{"compound": "wurtzite AlN", "space_group": "P63mc", "system": "C on Al's site, charge 0, spin 1/2, about Cs symmetry, nucleus: Al with 4 N at 1.87 to 1.94 Å, 2.62 Å from the atom with the most spin, mean of 2 alike", "method": "DD-PBE0 on HSE06 geometries", "remark": "the isotropic part lacks core polarization", "a_iso(²⁷Al) [MHz]": 38.9, "²⁷Al dipolar hyperfine coupling b (A∥ = a_iso + 2b) [MHz]": 2.27}
{"compound": "sapphire (Al2O3)", "system": "Zn_{Al} defect, charge 0, spin 1/2, about C1 symmetry, nucleus: Al with 6 O at 1.85 to 1.96 Å, 1.89 Å from the atom with the most spin", "method": "r2SCAN on HSE06 geometries", "remark": "the isotropic part lacks core polarization", "a_iso(²⁷Al) [MHz]": -9.49, "²⁷Al dipolar hyperfine coupling b (A∥ = a_iso + 2b) [MHz]": 0.33}